single Ru adatom on the Cu_0.75Ge_0.25 top layer of Cu(100) by RPBE (remark: the same calculation in r2SCAN+rVV10 missed its lab check on metal adatoms; the adatom is metastable, as it's lower once it enters or rearranges the surface; functionals disagree on its spin; the added element's arrangement is assumed) → atomic adsorption energy with respect to the isolated atom (negative means binding) -3.369 eV